Crystal, Space group, System, Theory, Result, experiment
CdGeSe2, P-6m2, -, LDA, electronic DOS in a window of about ±0.2 eV centered on the Fermi energy 0.489 states/eV per atom, -
bct indium, -, -, WC, electronic DOS in a window of about ±0.2 eV centered on the Fermi energy 0.470 states/eV per atom; Hill shear modulus 3.19 GPa; modulus of elasticity (Hill average) 9.34 GPa; elastic modulus C11 43.09 GPa; elastic modulus C12 42.56 GPa; elastic modulus C13 42.51 GPa, "shear modulus 3.63 GPa (A6 (tetragonal)), Young's modulus 10.8 GPa (annealed), C11 45.3 GPa (tetragonal, single crystal), C12 39.5 GPa (single crystal, 293 K), C13 40.51 GPa (tetragonal)"
Ta2WRu, P4/mmm, -, PBEsol, electronic DOS in a window of about ±0.2 eV centered on the Fermi energy 0.438 states/eV per atom, -
RuCo, Cm, -4.5% uniaxial strain along [001], PBE, electronic DOS in a window of about ±0.2 eV centered on the Fermi energy 1.263 states/eV per atom; spin polarization ratio near the Fermi energy -2.53 %; maximum spin magnetic moment on a single atom 0.823 μ_B, -